DFT results

Formula	Space group	System	Functional	Result	measured
Ge3 Ni4 Pt3 Si1	P3m1	(0001) biaxial strain, ε = +0.8%	r2SCAN+rVV10	density of states within about 0.4 eV of the Fermi energy 0.419 states/eV per atom	-
B2 MnAu	-	-	PBE	density of states within about 0.4 eV of the Fermi energy 0.594 states/eV per atom; maximum phonon frequency at Γ (simulation cell) 179.8 cm^-1; largest local magnetic moment (spin contribution) 3.881 μ_B	MnAu (distorted CsCl type, P4/mmm): ordered moment = 3.5 μB (for Mn)